[DFT-r2SCAN] CsTl2(CO3)2 (P-1, #2): colour parameter L* = 36, a* = 2, b* = -1, chroma in the CIE L*a*b* colour space = 3
[r2SCAN+rVV10 shifted to the HSE06 gap] Rb6Au2BrCl3 (C2/m, #12): refractive index at 35° from [001] at a wavelength of 589 nm = 1.82, refractive index for 589 nm light polarised at an angle of 49° to the a-axis = 1.85, refractive index along the b axis at 589 nm = 1.86